Computed values

We ran DFT-PBE on NiS (nickel monosulfide) [#225] (uniaxial strain ∥ [111]: +1.5%) (remark: doubtful) and found that its average DOS within approximately ±0.4 eV of the Fermi level is 0.678 states/eV per atom. We ran AM05 on β-tridymite silicon dioxide [#194] ((0001) in-plane biaxial strain of +1.2%) (remark: doubtful) and found that its directionally averaged hole effective mass (harmonic mean) is 1.458 mₑ. When W2Mo2S7Se [#8] is calculated with PBE+D3(BJ), the lattice parameter a is 25.05 Å, the unit-cell edge length b is 3.167 Å, the c-axis lattice parameter is 5.482 Å, the mass density is 6.754 g/cm3, the average nearest-neighbor distance is 2.413 Å and the β angle of the conventional unit cell is 102.6 deg. When CaTiO2Te [#156] (+2.25% shear, axes [0001] and [1-100]) is calculated with DFT-PBE (remark: without LO-TO splitting), the top zone-centre optical mode is 550 cm^-1.